Simulation summary

Al(acac) adsorbed on Mo(110), acac: acetylacetonate; rev-vdW-DF2 (remark: this method missed its lab check); formation energy (against Al(s), CH4(g), H2O(g) and H2(g)): 1.48 eV
CCHCHCC(CHC)CHO adsorbed on Ru(10-15); optB88-vdW//rev-vdW-DF2 (remark: the same calculation in rev-vdW-DF2 missed its lab check); formation energy (against CH4(g), H2O(g) and H2(g)): 7.70 eV